Task: estimate the PET-OMat-S (machine-learned potential) result for Nb3VPt4Si4 in Pm.
Answer: wavenumber of the lowest-lying optical phonon at the Brillouin zone centre (negative if imaginary) 82.83 cm-1